DFT results

Compound & Space group & System & Functional & Result \\
\hline
Ru$_6$ZrSc$_5$ (001) surface & Immm, #71 & film thickness 6.7 Å & HISS & theoretical band gap 0.0 eV \\
SnPd$_6$Mg$_5$ & P2/m, #10 & substitutional zinc impurity at the palladium site (next to 7 Mg, 6 Pd and 1 Sn), 1 in every 12 substituted & optB86b-vdW & density of states within about 0.4 eV of the Fermi level 0.357 states/eV per atom \\